DFT results

We ran r2SCAN meta-GGA on trigonal ordered LiBr0.5Cl0.5 in #156 and found that its formation energy per atom is -1.9 eV per atom.

When the (310) surface of HfRu3B in Pm-3m is calculated with r2SCAN meta-GGA, the workfunction is 4.4 eV.

We ran r2SCAN meta-GGA on trigonal Ni25Si9 in #147 and found that its ρ is 7.90 g/cm³, its energy above the convex hull of competing phases is 12 meV atom⁻¹, its atomisation energy per atom is 5.10 eV per atom and its DOS at E_F is 0.56 per eV per atom.

When orthorhombic HfCoSi (1 1 2) in #62 is calculated with r2SCAN meta-GGA, the E_surf is 2.3 J m-2.

When triclinic NiZr12Sn3O32 in #1 is calculated with PBE0, the ρ is 6.05 g/cm³ and the energy above the convex hull of competing phases is 80 meV atom⁻¹.

When cubic ThBi (1 1 0) in #221 is calculated with r2SCAN+rVV10, the E_surf is 0.9 J m-2.

We ran r2SCAN+rVV10 on half-Heusler YNiBi and found that its formation energy per atom is -0.8 eV per atom.

When orthorhombic MgHg2Se2S in #36 is calculated with HSE06 hybrid DFT, the formation energy per atom is -0.7 eV per atom.

We ran r2SCAN meta-GGA on a neutral yttrium-site vacancy in orthorhombic Y5Co5Ga in #63 and found that its change in total supercell magnetisation on introducing a vacancy is 0.01 Bohr magnetons.

When orthorhombic BaRh3Ge2 in #74 is calculated with DFT (PBEsol), the volume per atom is 18 Å³ per atom.

When orthorhombic EuRhIn (1 0 1) in #62 is calculated with r2SCAN meta-GGA (remark: on (101), next to Eu, In and Rh), the r2SCAN activation energy for dissociation of adsorbed N2 is 2.24 eV, the ΔE‡_diss from N2(g) (r²SCAN) is 1.17 eV, the N2 dissociated-state energy with the fragments next to each other (r2SCAN meta-GGA) is 0.46 eV and the DFT-r2SCAN transition-state energy for bond cleavage in N2 is 1.168 eV.

We ran r2SCAN+rVV10 on monoclinic InAl2Sb3 (3 3 -1) in #9 and found that its E_surf is 0.7 J m-2.

We ran DFT (PBEsol) on orthorhombic Sm3SbO7 in #63 and found that its hydrogenic donor binding energy is 15.34 meV, its hydrogenic donor radius is 17.4 Å, its E_b (hydrogenic acceptor) is 91.02 meV, its orbit radius of an acceptor-bound hole in the hydrogenic model is 3.5 Å and its static relative permittivity ε_r screening a point charge is 27.6.

We ran r2SCAN+rVV10 on triclinic Hg3Cd8WSe12 in #1 and found that its formation energy per atom is -0.4 eV per atom.

When FeGa2Se4 in I-4 is calculated with r2SCAN meta-GGA, the calculated bandgap energy is 0.6 eV.

When the (100) surface of LaMg3Mn2O8 in Amm2 is calculated with r2SCAN meta-GGA (remark: perhaps lowered by a distortion), the E_surf is 0.3 J m-2.